Computed values

Q: What does DFT-PBE give for the (010) surface of monoclinic ZrO2 [P21/c] (10.4 Å film)?
A: The CBM depth below vacuum is 1.61 eV.
When ZrO2 (phase not stated) is measured, the electron affinity is 2.5 eV.

Task: estimate the DFT-PBEsol result for a neutral Te vacancy in a sheet of MoSTe (36-atom cell) (remark: doubtful).
Answer: CBM depth below vacuum 3.88 eV

Task: estimate the DFT-PBEsol result for an orthorhombic Li₂TaNbO₆(010) slab [Amm2, #38] (9.8 Å thick).
Answer: CBM depth below vacuum 4.50 eV

Q: What does HSE06@PBE give for the (11-20) facet of trigonal lanthanum yttrium oxide (LaYO₃) [P3m1, #156] (3.8 Å thick)?
A: The CBM depth below vacuum is 1.24 eV.

Task: estimate the BLYP+D3(BJ) result for the (110) surface of rock-salt BaS [Fm-3m] (6.8 Å film).
Answer: CBM depth below vacuum 1.54 eV
As measured, BaS (cubic, Fm-3m) has an electron affinity of 0.84 eV (800 K).

Task: estimate the optB86b-vdW result for an orthorhombic B₃Sb₂As(100) slab [Imm2, #44] (3.6 Å thick).
Answer: CBM depth below vacuum 4.24 eV

Task: estimate the DFT-PBEsol result for a hexagonal SnGe(10-10) slab [P6₃mc, #186] (d_slab = 11.2 Å, hydrogen termination).
Answer: CBM depth below vacuum 3.94 eV

Task: estimate the DFT (r2SCAN) result for a freestanding sheet of Hf₂Zr₂Se₄Te₃S.
Answer: CBM depth below vacuum 4.98 eV

Q: What does HSE06@PBE give for a rhombohedral K₄SeTe(11-20) slab [R-3m, #166] (5.6 Å thick)?
A: The CBM depth below vacuum is 1.59 eV.

Q: What does PBE+D4 give for a freestanding sheet of rhombohedral antimony triselenide (1-layer-thick film)?
A: The CBM depth below vacuum is 4.80 eV.
As measured, Sb2Se3 (Pnma) has an electron affinity of 4.15 eV.

Task: estimate the PBE+SOC result for an orthorhombic GaAlAs₂(110) slab [Pmn2₁, #31] (7.2 Å thick).
Answer: CBM depth below vacuum 3.78 eV

Task: estimate the DFT-PBEsol result for the (001) facet of high-temperature clinoenstatite (magnesium metasilicate) (9.9 Å thick).
Answer: CBM depth below vacuum 3.36 eV